HCl/Si(111):H, with each top-layer Si bonded to a single H, 0.87 intact molecules per nm² by CCSD(T)-corrected RPA+rSE//r2SCAN+rVV10 (remark: not checked against measurements) -> adsorption energy, negative when adsorption is favourable -0.11 eV
acetic acid adsorbed on hydroxylated monoclinic HfO2(-111), with 2.3 terminal OH and 2.3 bridging OH per nm², 0.76 intact molecules per nm² by RPA@PBEsol//r2SCAN+rVV10 (remark: not checked against measurements; at best metastable, as a reacted form is lower in r2SCAN+rVV10) -> adsorption energy, negative when adsorption is favourable -1.43 eV
BF₃ on CH₃-passivated amorphous SiO₂ with 4.1 Si-bound CH₃ groups per square nanometre, 0.69 intact molecules per nm² by r2SCAN+rVV10 (remark: not checked against measurements; one small patch, and a learned potential made the glass; at best metastable, as a reacted form is lower in r2SCAN+rVV10) -> adsorption energy, negative when adsorption is favourable -0.45 eV
H₂Se on an a-Al₂O₃ surface with an OH density of 7.2 nm⁻², 0.90 intact molecules per nm² by rev-vdW-DF2//r2SCAN+rVV10 (remark: not checked against measurements; one small patch, and a learned potential made the glass; the surface is metastable, as it has a lower form) -> adsorption energy, negative when adsorption is favourable -0.55 eV